First-principles data

r²SCAN on HSE06 geometries gives C on N's site in h-BN (P63/mmc) (at the measured lattice, charge 0, spin 1/2, about D3h symmetry) a spin population summed over all B atoms of 0.13 electrons, a spin population summed over all C atoms of 0.60 electrons and a spin population summed over all N atoms of 0.28 electrons. PBEsol on HSE06 geometries gives B on Si's site next to interstitial Cu in α-quartz SiO2 (P3221) (charge -1, spin 1/2, about C2 symmetry) (remark: this charge is never the stable one) a spin population summed over all B atoms of 0.00 electrons, a spin population summed over all Cu atoms of 0.33 electrons, a spin population summed over all O atoms of 0.47 electrons and a spin population summed over all Si atoms of 0.20 electrons. PBEsol on HSE06 geometries predicts that a defect pair of B at the C position and B at the C position in 4H-SiC (#186) (4H polytype, charge +1, spin 1/2, on the quasi-cubic site of C and the quasi-cubic site of C, about C1 symmetry) (remark: probably depends on the cell's size) has a spin population summed over all B atoms of 0.17 electrons, a spin population summed over all C atoms of 0.69 electrons and a spin population summed over all Si atoms of 0.14 electrons. hybrid DFT (HSE06) gives a defect pair of B at the Si position and B at the Si position in β-Si₃N₄ (#176) (charge -1, spin 1/2, about Cs symmetry) a spin population summed over all B atoms of -0.02 electrons, a spin population summed over all N atoms of 1.02 electrons and a spin population summed over all Si atoms of 0.01 electrons.